scalar-relativistic CCSD(T) predicts that the lithium–antimony neutral-atom pair in isolation (ΔE = E_pair − ΣE_atom, lowest electronic state identified) (remark: not checked against measurements) has an interaction energy (0.1 Å apart) of 10194.4 eV, an interaction energy (0.125 Å apart) of 7035.3 eV, an interaction energy (0.15 Å apart) of 5132.6 eV, an interaction energy (0.2 Å apart) of 3058.9 eV, an interaction energy (0.25 Å apart) of 1960.3 eV and an interaction energy (0.3 Å apart) of 1300.5 eV.
PBE0-D3(BJ)//ωB97X-D3(BJ) predicts that the product complex of the gas-phase ligand exchange Cu(hfac)(vtms) + AlH3 → CuH(vtms) + AlH2(hfac) (singlet; hfac: hexafluoroacetylacetonate, vtms: vinyltrimethylsilane, SiC5H12) (remark: not checked against measurements) has an enthalpy at 298 K relative to the separated reactants of -190.6 kJ/mol.
CCSD(T)//PBE0-D3(BJ) gives the gas-phase reaction SiI3N(CH3)2 → SiIN(CH3)2 + I2 (remark: not checked against measurements) a reaction enthalpy at 298 K of 268.4 kJ/mol.
rev-vdW-DF2 predicts that the sublimation 1/2 Al2(C2H7N2)2(Me)4(s) → AlC4H13N2(g) (C2H7N2 has SMILES CN(C)[NH-]) (1-formula-unit primitive cell of a hypothetical P1̄ molecular crystal, packed as in the analogous Ga compound) (remark: this method missed its lab check on differences between like compounds; probably too high, as the crystal has no thermal expansion or disorder; a very soft mode may overstate the entropy and pressure) has a sublimation entropy at 298 K and 1 bar of 220 J/(mol K).
HSE06 on r2SCAN geometries predicts that an O atom (of a hydroxyl; neighbours Zn at 2.04 Å (which has 5 O), Zn at 2.09 Å (4 O), In at 2.22 Å (6 O); H at 1.011 Å; 1.01 Å from the defect) at an O vacancy holding two H (charge +2; as one H on metal and a hydroxyl; the missing O was bonded to 2 In and 1 Ga; nearest metals Ga at 1.7 Å, In at 2.1 Å, Zn at 3.2 Å, In at 3.3 Å and Zn at 3.4 Å) in amorphous mixed oxide of indium, gallium and zinc in the atomic proportions 5:1:6 (remark: such values missed their lab check; a learned potential made the glass) has a quadrupole coupling C_Q of ¹⁷O of -3.38 MHz and a field-gradient asymmetry η of 0.67.
PBEsol gives anatase TiO2 with 1 Ga for Ti and 1 interstitial H in 16 formula units (lowest arrangement found, stress-free, space group P1, the ideal anatase cell's axes a ≤ b) (remark: the same calculation in r2SCAN+rVV10 missed its lab check) a soft-mode frequency along a of 132 cm-1, a soft-mode frequency along b of 235 cm-1, a soft-mode frequency along c of 312 cm-1, a soft-mode share of the ionic permittivity along a of 0.11, a soft-mode share of the ionic permittivity along b of 0.45 and a soft-mode share of the ionic permittivity along c of 0.12.
r2SCAN ΔSCF on r2SCAN+rVV10 geometries gives an F atom (in F5Mo; bonded to Mo, and to Ti of the surface; one of 4 alike) of the adsorbed product of the step MoF6 → MoF5* + F* on TiN(100) (clean surface) (θ = 0.86 nm⁻²) (remark: not checked against measurements; the program warned about the relaxation's electronic state; may be in another magnetic state; the product may have lower forms) an initial-state part of the F 1s shift (relative to F bonded to Mo in gaseous MoF6, after adding the adsorbate-free surface's work function) of -3.42 eV.
r2SCAN gives Li on Al's site next to interstitial H in wurtzite AlN (P63mc) (charge 0, Cs but nearly C3v symmetry, atom: the defect's H, with 1 N and 1 Li as neighbours) a bond angle N-H-Li of 175 degrees, a distance H···N (to the nearest acceptor that the N-H faces) of 2.53 Å, a distance N···N (to the nearest acceptor that the N-H faces) of 3.31 Å and an angle N-H···N (to the nearest acceptor that the N-H faces) of 134 degrees.
r2SCAN-D4//ωB97X-D3(BJ) gives dissociative electron attachment to gas-phase Ir(O₂CH) giving O₂CH⁻ and Ir (remark: not checked against measurements; a ground state's spin is unsure) a thermochemical threshold energy at 0 K of -0.14 eV.
r2SCAN with semicore states gives an In atom (bonded to 6 O at 2.10 to 2.35 Å) in amorphous mixed oxide of indium, gallium and zinc in the atomic proportions 2:1:1 (pristine structure from quench run 5) (remark: such values missed their lab check, which had only other elements; a learned potential made the glass; the sign means little, as η is near 1) a quadrupole coupling C_Q of ¹¹⁵In of 227 MHz.
r2SCAN+rVV10 predicts that monoclinic (P21/c) Hf0.5Zr0.5O2 with Sr on 3.12% of the cation sites and compensating vacancies on 1.56% of the O sites (clamped to the polar phase's (001) plane at -3% biaxial strain, in its own lowest orientation, one quasi-random Zr16Hf15SrO63 cell) has an effective coordination number of Sr of 5.4, a mean bond length of Sr of 2.382 Å, an effective coordination number of Hf of 6.5, a mean bond length of Hf of 2.098 Å, an effective coordination number of Zr of 6.5 and a mean bond length of Zr of 2.111 Å.
r2SCAN+rVV10 predicts that the reaction Al* + F* + Al(CH3)3(g) → Al(CH3)* + AlF(CH3)2(g) at a top Al atom (originally bonded to 4 F and 2 O) on glassy AlOF (for a reconstructed variant of the surface, lateral cell area 1.39 nm²) (remark: not checked against measurements; one site of one small amorphous model) has a reaction energy of the ligand's uptake of 0.03 eV.
rev-vdW-DF2 predicts that the surface reaction SiFI₂* → SiI₂* + F* on the Si-terminated IrSi(011) surface (axes b < a < c) (remark: not checked against measurements) has a reaction energy (each species adsorbed separately) of -0.60 eV.
PBEsol predicts that LaNi4Si (Cmmm) (r2SCAN structure, axes c < a < b) has a mean Fermi velocity of 3.65 ×10⁵ m/s.
r2SCAN gives interstitial tin (Snᵢ) in zinc-blende Si₀.₅Ge₀.₅ (F4̄3m) (atomically ordered alloy, minimum-energy site along the migration pathway) (remark: a rival form or path lies close; not checked against measurements) a lowest principal value of the elastic dipole (positive if it expands the crystal) (charge 0) of 10.6 eV, a middle principal value of the elastic dipole (positive if it expands the crystal) (charge 0) of 13.3 eV and a highest principal value of the elastic dipole (positive if it expands the crystal) (charge 0) of 21.3 eV.
a mean-field microkinetic model on rev-vdW-DF2 (worse than guessing on published processes) gives thermal atomic layer deposition of molybdenum on Mo(110) from molybdenum acetylacetonate (Mo(acac)3) and CH₃CH(CH₃)OH (doses: 10 Pa for 2 s then 100 Pa for 10 s, with 5 s purges, acac: acetylacetonate) (remark: this model missed its lab check; the precursor already loosens a ligand as it lands; the model has no sink for the precursor's carbon, so any that stays limits growth; no growth of Mo, with solid C favoured; that may be false, as this functional puts deposition too far uphill) a net Mo growth per cycle (200 °C) of 0.00 atoms/nm², a net Mo growth per cycle (300 °C) of 0.00 atoms/nm² and a net Mo growth per cycle (400 °C) of 0.00 atoms/nm².